DFT results

formula & space group & system & theory & result \\
\hline
Pb2AlNbO6 & P4/mmm & - & GGA-PBE & single-crystal elastic constant C33 260.0 GPa; single-crystal elastic constant C44 101.8 GPa \\
MgNaSb & P4/nmm & keeping the NaMgBi lattice & GGA-PBEsol & single-crystal elastic constant C33 42.39 GPa; single-crystal elastic constant C44 12.33 GPa; Voigt-Reuss-Hill Poisson ratio ν$_{VRH}$ 0.240; aggregate compressional wave velocity V$_{P}$ 3.580 km s⁻¹; speed of sound (shear waves, polycrystal) 2.094 km s⁻¹; Debye characteristic temperature from elastic data 226.3 K \\